crystal & space group & theory & volume [Å³/atom] \\
\hline
tetragonal ordered In0.5Ga0.5Sb & I-42d & r2SCAN+SOC & 32 \\
cubic ordered Cd0.25Zn0.75Te & P-43m & PET-OMat-S (machine-learned potential) & 31 \\
tetragonal Al4Ni3Fe & P4/mmm & rev-vdW-DF2 & 12 \\
orthorhombic Al4Zn2La2SiGe & Amm2 & r²SCAN & 20 \\